Calculated properties

orthorhombic perovskite barium titanium oxide, -0.75% [001] uniaxial strain by rigid-ion Morse (force field) (remark: doubtful) => energy relative to the unstrained cell 0.531 meV/atom, uniaxial stress, positive in tension -1.767 GPa